First-principles data

When a free-standing 2D crystal of CoC4N2H4Cl2 (#65) (1-layer slab) is calculated with r2SCAN+rVV10, the largest local magnetic moment (spin contribution) is 2.595 μB.
We ran LDA+U+SOC on the (001) surface of HoB12 (Fm-3m) (7.4 Å film) and found that its largest local magnetic moment (spin contribution) is 3.805 μB and its magnitude of the largest atomic orbital magnetic moment is 4.932 μB.
We ran TASK on a neutral Zr vacancy in SnZrCl6 (R-3) (32-atom cell) and found that its largest local magnetic moment (spin contribution) is 0.301 μB.
When Al2 Ga2 Mn3 O12 Y1 (#12) is calculated with DFT (LDA) (remark: not the ground state), the largest local magnetic moment (spin contribution) is 3.911 μB.
We ran TASK on a free-standing 2D crystal of CuC4N2H4Cl2 and found that its largest local magnetic moment (spin contribution) is 0.582 μB.
When GdAlF6 (Fm-3m) is calculated with DFT-HSE06, the largest local magnetic moment (spin contribution) is 6.839 μB.
We ran DFT-PBEsol on a neutral aluminum vacancy (site 2 of 2) in Al2 Ga1 In1 P4 (#160) (periodic cell with 32 atoms) and found that its largest local magnetic moment (spin contribution) is 0.192 μB.
We ran DFT-HSE06 on Cu1 O8 P2 Zn2 (#2) and found that its largest local magnetic moment (spin contribution) is 0.776 μB.
We ran DFT-PBEsol on a silicon-for-arsenic substitution in tetragonal ADA (H6AsNO4) (1 out of 4) (remark: doubtful: the cell's symmetry or starting geometry may have kept it from a lower structure) and found that its largest local magnetic moment (spin contribution) is 0.127 μB.
We ran MS1 on a neutral native rubidium interstitial in Br6 Ge1 Rb1 Sb1 (#149) (periodic cell with 27 atoms) (remark: doubtful: the cell's symmetry or starting geometry may have kept it from a lower structure) and found that its largest local magnetic moment (spin contribution) is 0.306 μB.
We ran DFT-PBEsol on a (110)-oriented film of Mg2 Mn1 S6 Sc2 (film thickness ~10 Å, plane indexed on the ordered lattice, Se replacing the outermost S atoms) and found that its largest local magnetic moment (spin contribution) is 4.172 μB.
When Hf substituting for Bi (site 1 of 3) in Bi3InSe6 (Cm) (1 in 9) is calculated with r2SCAN+D3(BJ), the largest local magnetic moment (spin contribution) is 0.107 μB.